* isolated slab with 8 metal-atom layers built from bulk ferroelectric Pca21 HfO2 in the (011) orientation, polar axis along c, 2 H2O adsorbed on each surface per 37 Å² cell: r2SCAN+rVV10 (remark: not checked against measurements; sensitive to the arrangement of H; the k-mesh can miss a band edge) ionization potential (IP) on the positive-polarization side 3.88 eV, ionization energy (IE) at the face with negative polarization charge 6.32 eV, EA of the positively polarized surface 0.87 eV, depth of the conduction band minimum below the vacuum level of the negative polar face 3.31 eV, calculated energy band gap (counting any surface states) 3.01 eV
* t-ZrO2 (110) slab in vacuum (P42/nmc, 6 cation layers), indices for (a, b, c) = (3.6, 3.6, 5.2) Å, 2 NH3(ads) per 26 Å² on each side: one-shot HSE06 on r2SCAN+rVV10 orbitals and geometries (remark: this method missed its lab check; it may have no barrier to the lower form; sensitive to the arrangement of H; only metastable; the k-mesh can miss a band edge) bulk-referenced ionization potential (average of the two surfaces) 6.20 eV
* vacuum-separated Hf0.5Zr0.5O2 (-101) slab containing 8 cation layers and constructed from the monoclinic structure (space group P21/c), interleaved Hf and Zr planes, top and bottom surfaces each with 1 NH3 adsorbed per 35 Å² cell: r2SCAN+rVV10 (remark: the same calculation in HSE06 missed its lab check; sensitive to the arrangement of H; the k-mesh can miss a band edge) bulk-referenced ionization potential (average of the two surfaces) 4.48 eV